Computed values

| Crystal | Case | Theory | Remark | Result |
|---|---|---|---|---|
| InGaZnO<sub>4</sub> with an amorphous structure | In atom (neighbours O at 2.12, 2.19, 2.20, 2.21 and 2.26 Å; H at 2.06 Å; nearest metal In at 3.22 Å; 2.06 Å from the defect) at interstitial H (charge -1; as H on metal; nearest metals In at 2.1 Å, In at 2.1 Å, Zn at 2.7 Å, Ga at 2.7 Å and In at 2.7 Å) | HSE06 ΔSCF on r2SCAN geometries | not checked against measurements; a learned potential made the glass; usually not the lowest form at this charge; without the cell's charged background, about 0.2 eV higher per unit of positive charge | In 3d XPS binding energy shift vs. the mean over In atoms in the defect-free film 0.11 eV |
| amorphous In-Ga-Zn-O (In:Ga:Zn = 5:1:3) | random atom, defect-free | HSE06 ΔSCF on r2SCAN geometries | not checked against measurements; a learned potential made the glass | In 3d BE shift vs. the defect-free film's In mean (highest of 8 sites) 0.43 eV; 1-sigma scatter of the indium 3d core-electron binding energy shift (ΔCEBE) across 8 sites 0.22 eV; O 1s XPS binding-energy shift from the element's mean in the defect-free film (32-site average) -0.06 eV; shift in O 1s core-electron binding energy (ΔCEBE) from the O average of the film without defects, minimum of 32 sites -0.92 eV; O 1s BE shift vs. the defect-free film's O mean (highest of 32 sites) 0.81 eV; 1-sigma scatter of the oxygen 1s core-electron binding energy shift (ΔCEBE) across 32 sites 0.39 eV |
| amorphous In2O3 | In atom (with a share of the trapped electrons; neighbours O at 2.24, 2.24, 2.26, 2.32 and 2.41 Å; nearest metal In at 3.04 Å; 1.75 Å from the defect) at an O vacancy (charge 0; the missing O was bonded to 3 In; nearest metals In at 1.5 Å, In at 1.8 Å, In at 3.0 Å, In at 3.6 Å and In at 3.7 Å) | HSE06 ΔSCF on r2SCAN geometries | not checked against measurements; a learned potential made the glass | In 3d XPS binding energy shift vs. the mean over In atoms in the defect-free film -0.14 eV |
| amorphous indium zinc oxide with an atomic In:Zn ratio of 1:1 | In atom (with a share of the trapped electrons; neighbours O at 2.09, 2.10, 2.14 and 2.19 Å; nearest metal In at 2.95 Å; 3.92 Å from the defect) at interstitial H (charge -1; as a hydroxyl; nearest metals In at 2.6 Å, In at 2.6 Å, Zn at 2.7 Å, In at 2.7 Å and In at 2.9 Å) | LAK ΔSCF on r2SCAN geometries | not checked against measurements; a learned potential made the glass; it may ionize in a larger cell; metals trap two of the electrons, and in HSE06 such forms are almost never as stable as charge +1; without the cell's charged background, about 0.2 eV higher per unit of positive charge | In 3d XPS binding energy shift vs. the mean over In atoms in the defect-free film -0.11 eV |
| amorphous In-Ga-Zn-O (In:Ga:Zn = 4:2:3) | In atom (neighbours O at 2.10, 2.16, 2.16, 2.27 and 2.36 Å; H at 1.84 Å; nearest metal Ga at 2.85 Å; 1.84 Å from the defect) at an O vacancy holding two H (charge 0; as two H on metals; the missing O was bonded to 3 In and 1 Zn; nearest metals Zn at 2.1 Å, In at 2.2 Å, In at 2.3 Å, In at 2.5 Å and Zn at 3.1 Å) | r2SCAN ΔSCF | not checked against measurements; a learned potential made the glass | In 3d XPS binding energy shift vs. the mean over In atoms in the defect-free film 0.13 eV |
| amorphous In-Ga-Zn-O (In:Ga:Zn = 5:1:6) | In atom (with a share of the trapped electrons; neighbours O at 2.18, 2.19 and 2.21 Å; nearest metal Zn at 2.62 Å; 5.62 Å from the defect) at interstitial H (charge -1; as a hydroxyl; nearest metals Zn at 2.3 Å, Zn at 2.3 Å, Zn at 2.5 Å, In at 2.6 Å and Ga at 2.7 Å) | r2SCAN ΔSCF | not checked against measurements; a learned potential made the glass; it may ionize in a larger cell; metals trap two of the electrons, and in HSE06 such forms are almost never as stable as charge +1; includes a lasting rearrangement of the glass; without the cell's charged background, about 0.2 eV higher per unit of positive charge | In 3d XPS binding energy shift vs. the mean over In atoms in the defect-free film -0.56 eV |
| amorphous In-Ga-Zn-O (In:Ga:Zn = 4:1:1) | nearest metal to an H on metal at interstitial H (charge -1) | HSE06 ΔSCF on r2SCAN geometries | not checked against measurements; a learned potential made the glass; without the cell's charged background, about 0.2 eV higher per unit of positive charge; some sites aren't minima in HSE06; some sites include a lasting rearrangement of the glass; most sites probably have a lower form | average In 3d chemical shift at 11 indium sites from the mean indium binding energy in the defect-free film -0.12 eV; lowest In 3d chemical shift from the mean indium binding energy in the defect-free film (11 sites where the atom is indium) -0.45 eV; highest indium 3d binding-energy shift among the 11 sites occupied by indium, with that element's mean in the defect-free film taken as zero 0.18 eV; mean In 3d binding-energy shift of the 5 sites coordinated by 4 O and 1 H, referenced to the mean for In in the defect-free film -0.09 eV; mean In 3d binding-energy shift of the 6 sites coordinated by 5 O and 1 H, referenced to the mean for In in the defect-free film -0.15 eV |
| amorphous indium gallium oxide with an atomic In:Ga ratio of 3:1 | In atom (with a share of the trapped electrons; neighbours O at 2.20, 2.24 and 2.30 Å; nearest metal In at 2.89 Å; 1.87 Å from the defect) at an O vacancy (charge 0; the missing O was bonded to 4 In; nearest metals In at 1.9 Å, In at 2.1 Å, In at 2.3 Å, In at 3.0 Å and Ga at 3.2 Å) | LAK ΔSCF on r2SCAN geometries | not checked against measurements; a learned potential made the glass; it may ionize in a larger cell | In 3d XPS binding energy shift vs. the mean over In atoms in the defect-free film -0.52 eV |
| amorphous indium gallium oxide with an atomic In:Ga ratio of 1:1 | In atom (neighbours O at 2.01, 2.11, 2.14, 2.16, 2.29 and 2.45 Å; nearest metal Ga at 3.10 Å; 2.45 Å from the defect) at an O vacancy (charge +2; the missing O was bonded to 1 In and 2 Ga; nearest metals Ga at 1.9 Å, In at 2.5 Å, Ga at 2.7 Å, In at 3.4 Å and Ga at 3.5 Å) | r2SCAN ΔSCF | not checked against measurements; a learned potential made the glass; includes a lasting rearrangement of the glass; without the cell's charged background, about 0.2 eV higher per unit of positive charge | In 3d XPS binding energy shift vs. the mean over In atoms in the defect-free film 0.15 eV |